Simulation summary

| Crystal | Symmetry | Functional | Result |
|---|---|---|---|
| LaPdPtIn | R3m | r2SCAN | ε2 at 3 eV excluding the intraband (Drude) term 12; ε2 at 5 eV excluding the intraband (Drude) term 6.9 |
| CaYPt2In4 | Amm2 | r2SCAN | volume-normalised absorption cross-section of a small spherical particle in water over 400–700 nm 16 μm²/μm³; volume-normalised absorption cross-section of a small spherical particle in water over 700–1350 nm 6.0 μm²/μm³ |